DFT results

potassium thioantimonate (K3SbS4) (I-43m), (001) face, 15.3 Å thin film
functional: PW91
calculated minimum direct band gap: 2.185 eV

ordered In0.5Ga0.5Se (P6_3mc), isolated sheet, 1L
functional: HSEsol
calculated minimum direct band gap: 2.502 eV

xenotime YPO4 (I41/amd), (110) surface, 7.3 Å film
functional: LDA
calculated minimum direct band gap: 4.626 eV
lab value: bulk YPO4 (I41/amd): band gap 8.1 eV

Ga2Al2GeO8 (C2/m), (001) surface, 22.9 Å film
functional: HSE06@PBE
calculated minimum direct band gap: 3.377 eV